According to GFN1-xTB (tight binding), B<sub>4</sub>NPAs<sub>2</sub> (R3m, #160) (remark: without LO-TO splitting) has a highest zone-center phonon frequency of 917 cm-1.